| crystal | system | method | remark | Ru 3d5/2 binding energy (referenced to the Fermi level, calibrated to one measured line) [eV] | Ru 3d5/2 binding energy shift relative to the substrate peak [eV] | initial-state contribution to the Ru 3d5/2 core-level shift relative to the substrate peak [eV] | Ru 3d5/2 XPS shift due to final-state effects, measured from the substrate's own peak [eV] |
|---|---|---|---|---|---|---|---|
| clean Ru(0001) surface | surface Ru atom (bonded to 9 Ru, and to Ge of the adsorbate; level with the adsorbate-free surface's top heavy atom; one of 3 alike) beside reacted GeCl4 (split into ClGe (on Ru) and 3 × Cl (on Ru)), adsorbed at an areal density of 0.99/nm² | r2SCAN ΔSCF on r2SCAN+rVV10 geometries | its lab check passed, but had no case like this; other products may be lower | 279.56 | -0.44 | -0.40 | -0.04 |